In5AlP5As (space group Cm), neutral Al-on-In antisite (site 5 of 5), 36-atom cell by HSE06 => avg. 1NN radial relaxation around the defect (+ outward, − inward) -0.141 Å, largest host-atom relaxation distance 0.148 Å
Nb2Ti2BaO6 (space group P4/mmm, #123), Va_Nb× defect, supercell of 33 atoms by r2SCAN => avg. 1NN radial relaxation around the defect (+ outward, − inward) 0.059 Å, largest host-atom relaxation distance 0.161 Å
Ti6Ni7Al16 (space group Fm-3m), neutral Ti vacancy, 29-atom cell by r2SCAN => avg. 1NN radial relaxation around the defect (+ outward, − inward) -0.015 Å, largest host-atom relaxation distance 0.258 Å
Mo3W3TaN7 (space group Cm, #8), Va_W× defect (site 2 of 3), supercell of 42 atoms by r2SCAN => avg. 1NN radial relaxation around the defect (+ outward, − inward) 0.076 Å, largest host-atom relaxation distance 0.148 Å
TiSiC2 (space group P-4m2, #115), Ti_Si× defect, supercell of 32 atoms by r2SCAN => avg. 1NN radial relaxation around the defect (+ outward, − inward) 0.105 Å, largest host-atom relaxation distance 0.114 Å
K4Ta3NbO12 (space group Im-3m), neutral Nb-on-Ta antisite, 40-atom cell by r2SCAN => avg. 1NN radial relaxation around the defect (+ outward, − inward) 0.002 Å, largest host-atom relaxation distance 0.003 Å
ordered AlP0.5As0.5 (space group P1, #1), Va_P× defect (site 3 of 4), supercell of 32 atoms by r2SCAN => avg. 1NN radial relaxation around the defect (+ outward, − inward) -0.141 Å, largest host-atom relaxation distance 0.443 Å
AuSrSi (space group P6_3/mmc, #194), Va_Si× defect, supercell of 24 atoms by r2SCAN => avg. 1NN radial relaxation around the defect (+ outward, − inward) 0.157 Å, largest host-atom relaxation distance 0.157 Å
GaCo3Hf3 (space group Cmcm, #63), Hf_Ga× defect, supercell of 42 atoms by r2SCAN => avg. 1NN radial relaxation around the defect (+ outward, − inward) 0.027 Å, largest host-atom relaxation distance 0.076 Å
ScZr4Ni5Sn5 (space group R3m), neutral Sn vacancy (site 3 of 5), 45-atom cell by r2SCAN => avg. 1NN radial relaxation around the defect (+ outward, − inward) 0.054 Å, largest host-atom relaxation distance 0.055 Å
LaNiGa (space group P63/mmc), neutral Ga vacancy, 24-atom cell by r2SCAN => avg. 1NN radial relaxation around the defect (+ outward, − inward) 0.191 Å, largest host-atom relaxation distance 0.191 Å
PtNb2Ti (space group P4_2/mmc, #131), Nb_Ti× defect, supercell of 32 atoms by r2SCAN => avg. 1NN radial relaxation around the defect (+ outward, − inward) 0.009 Å, largest host-atom relaxation distance 0.021 Å
Ga6N5As (space group Cm, #8), Va_N× defect (site 4 of 5), supercell of 24 atoms by r2SCAN => avg. 1NN radial relaxation around the defect (+ outward, − inward) -0.041 Å, largest host-atom relaxation distance 0.314 Å
Rh4FeMg2Ge (space group P4/mmm, #123), Va_Fe× defect, supercell of 32 atoms by r2SCAN => avg. 1NN radial relaxation around the defect (+ outward, − inward) 0.045 Å, largest host-atom relaxation distance 0.058 Å
AlTa4Ge (space group I422, #97), Va_Ta× defect, supercell of 24 atoms by r2SCAN => avg. 1NN radial relaxation around the defect (+ outward, − inward) -0.010 Å, largest host-atom relaxation distance 0.239 Å
AlN (space group R3m, #160), Va_N× defect (site 1 of 5), supercell of 70 atoms by HSE06 => avg. 1NN radial relaxation around the defect (+ outward, − inward) -0.006 Å, largest host-atom relaxation distance 0.091 Å
Ag3AuBa8 (space group R-3m, #166), Va_Ba× defect (next to 3 Ag), supercell of 24 atoms by r2SCAN => avg. 1NN radial relaxation around the defect (+ outward, − inward) -1.378 Å, largest host-atom relaxation distance 1.380 Å
Cu3NiCo4 (space group R-3m, #166), Va_Cu× defect, supercell of 32 atoms by r2SCAN => avg. 1NN radial relaxation around the defect (+ outward, − inward) -0.038 Å, largest host-atom relaxation distance 0.054 Å
In4Ga3AlSb8 (space group Cm), neutral In-on-Ga antisite (site 3 of 3), 32-atom cell by r2SCAN => avg. 1NN radial relaxation around the defect (+ outward, − inward) 0.115 Å, largest host-atom relaxation distance 0.152 Å
Ti2Pt3S5Se5 (space group P3m1), neutral S vacancy (site 3 of 5), 45-atom cell by r²SCAN+D3(BJ) => avg. 1NN radial relaxation around the defect (+ outward, − inward) -0.040 Å, largest host-atom relaxation distance 0.122 Å
AlGa4InN6 (space group R3, #146), In_Ga× defect (site 1 of 2), supercell of 24 atoms by HSE06 => avg. 1NN radial relaxation around the defect (+ outward, − inward) 0.151 Å, largest host-atom relaxation distance 0.162 Å
VTi3Te6 (space group R-3, #148), neutral vanadium on the titanium site (6-fold site), supercell of 30 atoms by r2SCAN => avg. 1NN radial relaxation around the defect (+ outward, − inward) -0.005 Å, largest host-atom relaxation distance 0.042 Å
V8W5 (space group R-3m), neutral W vacancy (6-fold site), 52-atom cell by r2SCAN => avg. 1NN radial relaxation around the defect (+ outward, − inward) -0.241 Å, largest host-atom relaxation distance 0.269 Å
Y8As3PS4 (space group R-3m, #166), As_S× defect (site 1 of 2), supercell of 32 atoms by r2SCAN => avg. 1NN radial relaxation around the defect (+ outward, − inward) -0.003 Å, largest host-atom relaxation distance 0.021 Å
LaSrNaBr6 (space group P3, #143), Va_Br× defect (next to 8 Br, 2 La, 1 Na and 1 Sr), supercell of 27 atoms by HSE06 => avg. 1NN radial relaxation around the defect (+ outward, − inward) -0.041 Å, largest host-atom relaxation distance 0.320 Å
CuIr2Zr (space group P4/mmm, #123), Va_Cu× defect, supercell of 32 atoms by r2SCAN => avg. 1NN radial relaxation around the defect (+ outward, − inward) -0.025 Å, largest host-atom relaxation distance 0.113 Å
ordered LaPd2In0.5Al1.5 (space group C222, #21), Va_Pd× defect (site 2 of 3), supercell of 30 atoms by r2SCAN => avg. 1NN radial relaxation around the defect (+ outward, − inward) -0.246 Å, largest host-atom relaxation distance 0.261 Å
ordered W0.8Mo0.2 (space group I4/m, #87), W_Mo× defect, supercell of 25 atoms by r2SCAN => avg. 1NN radial relaxation around the defect (+ outward, − inward) 0.002 Å, largest host-atom relaxation distance 0.002 Å
Mg3Cd2Zn3O8 (space group P3m1), neutral Zn-on-Cd antisite (site 1 of 2), 64-atom cell by HSE06 => avg. 1NN radial relaxation around the defect (+ outward, − inward) -0.166 Å, largest host-atom relaxation distance 0.207 Å
Rh2Ru (space group P-3m1, #164), Va_Ru× defect, supercell of 27 atoms by r2SCAN => avg. 1NN radial relaxation around the defect (+ outward, − inward) -0.006 Å, largest host-atom relaxation distance 0.066 Å
In3Ga4AsSb6 (space group Cm), neutral In-on-Sb antisite (site 1 of 6), 42-atom cell by PBEsol => avg. 1NN radial relaxation around the defect (+ outward, − inward) -0.028 Å, largest host-atom relaxation distance 0.100 Å
LiF2H (space group R-3m), neutral Li vacancy, 32-atom cell by r2SCAN => avg. 1NN radial relaxation around the defect (+ outward, − inward) 0.115 Å, largest host-atom relaxation distance 0.121 Å